## Co₃W₂P (P6₃/mmc, no. 194)
r2SCAN results
bulk elastic modulus: 322 GPa

## Ba₃Te₄O₁₁ (P1̄, no. 2)
r2SCAN results
average Bader charge of Ba: 1.66 e
average Bader charge of Te: 2.27 e
average Bader charge of O: -1.28 e

## InPd₉Zr₂ (I4mm, no. 107)
r2SCAN results
ε′(633 nm): 14
absorptive part ε2 of the complex permittivity for 633 nm light: 33

## Ta₃In₂Cl₉ (C2/m, no. 12)
r²SCAN+rVV10 results
ΔE(VB1–VB2): 1.09 eV

## C₁₂H₂₆Cl₄N₂O₂Pt (P1̄, no. 2)
r²SCAN+rVV10 results
B/G: 2.25
longitudinal wave speed cL: 2.90 km s⁻¹
shear wave velocity: 1.53 km s⁻¹
average acoustic velocity: 1.71 km s⁻¹
Debye characteristic temperature: 235 K
glass limit of κ_lat: 0.71 W m⁻¹ K⁻¹

## Hf₂CTe (P6₃/mmc, no. 194)
r2SCAN results
imaginary part of the dielectric constant due to interband transitions at 0.5 eV: 39
imaginary part of the dielectric constant due to interband transitions at 0.75 eV: 36
imaginary part of the dielectric constant due to interband transitions at 1 eV: 28
imaginary part of the dielectric constant due to interband transitions at 1.25 eV: 25
imaginary part of the dielectric constant due to interband transitions at 1.5 eV: 21
imaginary part of the dielectric constant due to interband transitions at 2 eV: 14

## Ca2AgSn3 (Cm)
r2SCAN results
first-neighbor distance r(Ag–Sn): 2.79 Å
first-neighbor distance r(Ca–Sn): 3.30 Å

## ordered Ba₁.₅Sr₁.₅Ga₂ (Amm2, no. 38)
r2SCAN results
logarithmic volume derivative of the magnetic moment: 1.94
bulk modulus (K): 21.1 GPa

## Ag₄NiMg₅ (P4/mmm, no. 123)
r2SCAN results
optical reflectivity R at 450 nm: 77 %
optical reflectivity R at 550 nm: 68 %
optical reflectivity R at 633 nm: 67 %
optical reflectivity R at 650 nm: 67 %

## C12H12CoN2O6V2 (P-1)
r²SCAN+rVV10 results
net spin moment: 0.00 μ_B/atom

## Zn₂PdLa₂ (C2/m, no. 12)
r2SCAN results
avg. Bader vol. (La): 25.3 Å^3
avg. Bader vol. (Pd): 24.4 Å^3
avg. Bader vol. (Zn): 22.0 Å^3

## TlSbS₂O₈ (P3̄, no. 147)
r²SCAN shifted to the HSE06 gap results
energy at which direct absorption first reaches 1 per micrometre: 5.30 eV
calculated absorption onset energy minus bandgap: 0.03 eV
energy at which direct absorption first reaches 10 per micrometre: 5.35 eV
absorption coefficient at 589 nm from direct transitions: 0.00 per μm
photovoltaic efficiency limit of a 0.5 μm film from direct optical transitions: 0.0 %